compound	symmetry	system	functional	remark	calculated band gap Eg [eV]	experiment
IrCu2Al3	P-3m1, No. 164	-	LDA (VWN)	-	0.00	-
Na2LiCu3C6	R32, No. 155	-	N12-SX	-	2.65	-
Mg3P2O8	Cmce, No. 64	-	r2SCAN meta-GGA	-	5.96	-
Sc4PdNi3	R-3m	-	DFT (PBEsol)	-	0.00	-
ordered FeSn0.5Si0.5	P4/mmm, No. 123	-	PBEsol+SOC	-	0.00	-
MgNiSn2O6	R3, No. 146	AFM, alternating (10-11) planes	HSE06 hybrid DFT	-	3.75	-
ordered WSe0.25Te1.75	Pm, No. 6	+1.6% [100] uniaxial strain	TASK	-	0.93	-
InPbSb	P63mc	+3% biaxial strain in the (0001) plane, other dimensions held	TM	-	0.00	-
Tl2FeF5	P4/mmm	-	B1WC	-	3.90	-
C12H12Br4CuN2	P-1, No. 2	-	r2SCAN+rVV10	doubtful: a missing or small moment may come from starting with too little spin, or none	0.00	-
B5PN2Sb2	Imm2	-	HSE03	-	0.00	-
Mg2NiO3	P-3m1, No. 164	-	HSE03	-	4.74	-
MoTiSe2Te2	P3m1, No. 156	at 1.5 GPa	rMS-RPBEl	-	0.00	-
wurtzite BeO	P6_3mc, No. 186	applied [11-20]–[1-100] shear of +5.4%	DSH	-	11.33	unstrained BeO (P63mc): band gap 10.4 eV
Zn8S5Se2Te	P3m1, No. 156	ε_biax = -0.75% in the (0001) plane	HSE06 hybrid DFT	-	1.13	-
Mg2Cd2S2TeSe	P4/mmm	-	HSE06 hybrid DFT	-	0.00	-